Simulation summary

formula, case, method, remark, result
reaction SiCl* + H* → HCl* + Si* on Ni-terminated δ-Ni2Si(100) (axes b < a < c) precovered with 15.3 Si per nm², surface cell area 1.05 nm², RPBE//rev-vdW-DF2, "the barrier may be too high, as the path starts above the reactants' lowest state", activation energy of the reverse reaction from the separately adsorbed products 0.54 eV
bond scission in Al(CH3)3* to give Al(CH3)2* and CH3* on the Al3Sc(111) slab terminated by Al and Sc and precovered with scandium at 10.3 atoms/nm², surface cell area 1.16 nm², r²SCAN+rVV10//rev-vdW-DF2, "the same calculation in rev-vdW-DF2 missed its lab check on clean surfaces' barriers; may include the slab's own magnetism; the barrier may be too high, as the path starts above the reactants' lowest state", activation energy of the reverse reaction from the separately adsorbed products 0.75 eV
fragmentation of adsorbed SiH4 into adsorbed SiH3 and one hydrogen adatom on the Si-terminated (112) face of tetragonal WSi2 with silicon predeposited at an areal density of 7.2 atoms/nm², surface cell area 1.24 nm², r²SCAN+rVV10//rev-vdW-DF2, the same calculation in rev-vdW-DF2 missed its lab check on clean surfaces' barriers; the surface itself rearranges; an adsorbed state may be short-lived, activation energy of the reverse reaction from the separately adsorbed products 1.80 eV
reaction SiH3CH3* → SiH2CH3* + H* on Si-terminated PtSi(011) (axes b < a < c) precovered with 3.8 CH2CHCH2 per nm², surface cell area 1.58 nm², RPBE//rev-vdW-DF2, -, "activation energy of the reverse reaction from the separately adsorbed products 1.93 eV; apparent activation barrier, referenced to the gas-phase reactant 1.65 eV; transition-state destabilization relative to the clean surface, both energies referenced to the gas (positive = less stable) 1.06 eV"